RbTiO(PO4) in Pna21, N on O's site, site 4a at 0.11 0.81 0.53 / r2SCAN with HSE06 band edges / unpaired electron count at charge +3 0.00 / unpaired electron count at charge +2 1 / unpaired electron count at charge +1 0.00 / unpaired electron count at charge 0 1 / unpaired electron count at charge -1 0.00
V<sub>2</sub>WO<sub>8</sub> in Cm, no. 8, antisite W on the vanadium sublattice (W<sub>V</sub>), Wyckoff site 2a, x = 0.38, y = 0, z = 0.21 / r2SCAN with HSE06 band edges (remark: further charges may be stable) / unpaired electron count at charge +1 0.00 / unpaired electron count at charge 0 1
Na2Ga2GeO6 in C2/m, O vacancy, site 8j at 0.22 0.16 0.69 / r2SCAN with HSE06 band edges (remark: further charges may be stable) / unpaired electron count at charge +2 0.00 / unpaired electron count at charge +1 1 / unpaired electron count at charge 0 0.00
wurtzite BeO, substitutional vanadium impurity at the Be site / r2SCAN with HSE06 band edges / unpaired electron count at charge -3 4
BaMgAsF in P4/nmm, no. 129, substitutional O impurity at the As site (OAs) / r2SCAN with HSE06 band edges / unpaired electron count at charge +1 0.00 / unpaired electron count at charge 0 1
Li2CdSiS4 in Pmn21, Li vacancy / r2SCAN with HSE06 band edges (remark: further charges may be stable) / unpaired electron count at charge +1 0.00 / unpaired electron count at charge 0 1 / unpaired electron count at charge -1 0.00
Sr<sub>2</sub>PO<sub>3</sub>N in Pnma, no. 62, O vacancy (VO), 8d site (0.23, 0.53, 0.33) / r2SCAN with HSE06 band edges (remark: further charges may be stable) / unpaired electron count at charge +2 0.00 / unpaired electron count at charge +1 1 / unpaired electron count at charge 0 0.00 / unpaired electron count at charge -2 0.00
pyrite-type MgSe<sub>2</sub>, substitutional I impurity at the Se site (ISe) / r2SCAN with HSE06 band edges / unpaired electron count at charge +1 0.00 / unpaired electron count at charge 0 1 / unpaired electron count at charge -1 0.00
Mg<sub>2</sub>BrCl<sub>3</sub> in R-3m, no. 166, Br vacancy (VBr) / r2SCAN+rVV10 with HSE06 band edges (remark: further charges may be stable) / unpaired electron count at charge +1 0.00 / unpaired electron count at charge 0 1 / unpaired electron count at charge -1 0.00
CuCdGaS<sub>3</sub> in Cm, no. 8, antisite Cu on the Ga sublattice (CuGa) / r2SCAN with HSE06 band edges (remark: further charges may be stable) / unpaired electron count at charge 0 0.00 / unpaired electron count at charge -1 1 / unpaired electron count at charge -2 0.00
SrGaTaO<sub>5</sub> in C2/c, no. 15, substitutional Si impurity at the Ga site (SiGa) / r2SCAN with HSE06 band edges (remark: further charges may be stable) / unpaired electron count at charge +1 0.00 / unpaired electron count at charge 0 1
γ-Si<sub>3</sub>N<sub>4</sub> in Fd-3m, no. 227, N self-interstitial (N<sub>i</sub>) / r2SCAN with HSE06 band edges (remark: further charges may be stable) / unpaired electron count at charge +3 0.00 / unpaired electron count at charge +1 0.00 / unpaired electron count at charge 0 1 / unpaired electron count at charge -1 0.00
BaHfN<sub>2</sub> in P4/nmm, no. 129, substitutional Nb impurity at the Hf site (NbHf) / r2SCAN with HSE06 band edges / unpaired electron count at charge +1 0.00 / unpaired electron count at charge 0 1
WO<sub>3</sub> in P2<sub>1</sub>/c, no. 14, substitutional Sn impurity at the W site (SnW) / r2SCAN with HSE06 band edges / unpaired electron count at charge +2 0.00 / unpaired electron count at charge +1 1 / unpaired electron count at charge 0 0.00 / unpaired electron count at charge -1 1 / unpaired electron count at charge -2 0.00
Sr<sub>4</sub>Cu<sub>2</sub>O<sub>7</sub> in P2<sub>1</sub>/c, no. 14, Cu vacancy (VCu) / r2SCAN with HSE06 band edges / unpaired electron count at charge +1 2 / unpaired electron count at charge 0 1 / unpaired electron count at charge -1 0.00
TlNdS<sub>2</sub> in R-3m, no. 166, substitutional Pb impurity at the Tl site (PbTl) / r2SCAN+rVV10 with HSE06 band edges / unpaired electron count at charge +1 0.00 / unpaired electron count at charge 0 1 / unpaired electron count at charge -1 0.00
SrSnO<sub>3</sub> in Cmcm, no. 63, Sr vacancy (VSr) / r2SCAN with HSE06 band edges (remark: further charges may be stable) / unpaired electron count at charge +2 0.00 / unpaired electron count at charge -1 1 / unpaired electron count at charge -2 0.00
BaSi<sub>7</sub>N<sub>10</sub> in Pc, no. 7, substitutional S impurity at the N site (SN), Wyckoff site 2a, x = 0.22, y = 0.16, z = 0.34 / r2SCAN with HSE06 band edges (remark: further charges may be stable) / unpaired electron count at charge +1 0.00 / unpaired electron count at charge 0 1 / unpaired electron count at charge -1 0.00
weberite-type Ca<sub>2</sub>Sb<sub>2</sub>O<sub>7</sub>, substitutional Li impurity at the Ca site (LiCa), Wyckoff site 4a, x = 0, y = 0, z = 0 / r2SCAN with HSE06 band edges (remark: further charges may be stable) / unpaired electron count at charge 0 1 / unpaired electron count at charge -1 0.00
Li2O in Fm-3m, Li vacancy / r2SCAN with HSE06 band edges (remark: further charges may be stable) / unpaired electron count at charge 0 1 / unpaired electron count at charge -1 0.00
Ga<sub>7</sub>BN<sub>8</sub> in Cm, no. 8, substitutional Mg impurity at the Ga site (MgGa), 4b (0.34, 0.24, 0.17) / r2SCAN with HSE06 band edges / unpaired electron count at charge 0 1 / unpaired electron count at charge -1 0.00
CuPt-ordered InGaP<sub>2</sub>, In vacancy (VIn) / r2SCAN with HSE06 band edges / unpaired electron count at charge +1 0.00 / unpaired electron count at charge -1 0.00 / unpaired electron count at charge -2 1 / unpaired electron count at charge -3 0.00
orthorhombic-I HfO2 in Pbca, Sc on Hf's site / r2SCAN with HSE06 band edges / unpaired electron count at charge +1 0.00 / unpaired electron count at charge 0 1 / unpaired electron count at charge -1 0.00
ZnBaTe2O7 in Ama2, zinc vacancy defect / r2SCAN with HSE06 band edges / unpaired electron count at charge -1 1 / unpaired electron count at charge -2 0.00
CaMg<sub>2</sub>Bi<sub>2</sub> in P-3m1, no. 164, Mg self-interstitial (Mg<sub>i</sub>) / r2SCAN+rVV10 with HSE06 band edges (remark: further charges may be stable) / unpaired electron count at charge +2 0.00 / unpaired electron count at charge +1 1 / unpaired electron count at charge 0 0.00
GaAl<sub>3</sub>Sb<sub>4</sub> in P-43m, no. 215, Ga vacancy (VGa) / r2SCAN+rVV10 with HSE06 band edges (remark: further charges may be stable) / unpaired electron count at charge +3 0.00 / unpaired electron count at charge 0 1 / unpaired electron count at charge -1 2 / unpaired electron count at charge -2 1 / unpaired electron count at charge -3 0.00
AgPtO2 in P2/m, O vacancy, site 2m at 0.27 0 0.37 / r2SCAN with HSE06 band edges / unpaired electron count at charge 0 0.00 / unpaired electron count at charge -1 1 / unpaired electron count at charge -2 0.00
CuPt-ordered In<sub>2</sub>AsP in R3m, no. 160, antisite P on the In sublattice (PIn), Wyckoff site 3a, x = 0, y = 0, z = 0 / r2SCAN+rVV10 with HSE06 band edges / unpaired electron count at charge +2 0.00 / unpaired electron count at charge +1 1 / unpaired electron count at charge 0 0.00
La2MoO6 in I41/acd, C on O's site, site 32g at 0.17 0.08 0.84 / r2SCAN with HSE06 band edges / unpaired electron count at charge +4 0.00 / unpaired electron count at charge +3 1 / unpaired electron count at charge +2 0.00 / unpaired electron count at charge +1 1 / unpaired electron count at charge 0 0.00
Na2MgSi5O12 in P2/c, Na on Mg's site / r2SCAN with HSE06 band edges (remark: further charges may be stable) / unpaired electron count at charge 0 1 / unpaired electron count at charge -1 0.00
HfTiO4 in I41/a, interstitial H / r2SCAN with HSE06 band edges / unpaired electron count at charge +1 0.00 / unpaired electron count at charge 0 1 / unpaired electron count at charge -1 0.00
rock-salt YN in Fm-3m, C on N's site / r2SCAN with HSE06 band edges / unpaired electron count at charge 0 1 / unpaired electron count at charge -1 0.00